Calculated properties

Compound	System	Theory	Remark	Segregation energy from the ninth atomic layer to the sixth atomic layer (negative if favourable) [eV]	Segregation energy from the ninth atomic layer to the top atomic layer, with that site's H gone to the gas as ½ H2 (negative if favourable) [eV]
hydrogen-covered silicon (001)-2×1 surface with its in-plane lattice parameter changed by +1.5%	neutral Bi atom on Si's site, 2.44 nm² cell	r²SCAN+rVV10	this method missed its lab check	-0.01	-1.60